Calculated properties

Task: estimate the B3LYP-D4/C-PCM result for the second transition state in the aqueous cleavage of the Si-F bond of Si(OSiH3)(OH)2-F (a cluster model of fluorinated SiO2) by acid hydrolysis with H3O⁺ (3 further explicit waters, etchant at 1 mol/L, associative path; at this point: H transfer).
Answer: Si-F distance (bond to the leaving group) 1.719 Å and magnitude of the imaginary frequency 408 cm-1